{"formula": "LiF (100) surface", "case": "ligand transfer F* + Htfac → tfac* + HF (tfac = trifluoroacetylacetonate), which hands tfac to a top Li atom (originally bonded to 5 F), lateral cell area of 1.18 nm²", "xc": "r2SCAN+rVV10", "remark": "the saddle may be that of another motion", "QTAIM charge of the reacting Li atom in the transition state [e]": 0.92, "QTAIM charge of the reacting F atom in the transition state [e]": -0.80, "QTAIM charge of the reacting H atom in the transition state [e]": 0.75}